[DFT-PBEsol] Ag3Cu4Rh (Pmm2): D(E) averaged from about 0.2 eV below to about 0.2 eV above E_F = 0.481 states/eV per atom
[DFT-r2SCAN] CoTi7 (Im-3m): D(E) averaged from about 0.2 eV below to about 0.2 eV above E_F = 1.799 states/eV per atom
[MN15-L] NbNi2PdSi4 (Pm): D(E) averaged from about 0.2 eV below to about 0.2 eV above E_F = 0.338 states/eV per atom
[DFT (LDA)] MnSe3Ta (P21/m), 2 GPa: D(E) averaged from about 0.2 eV below to about 0.2 eV above E_F = 0.533 states/eV per atom, maximum site-projected spin moment = 3.060 μ_B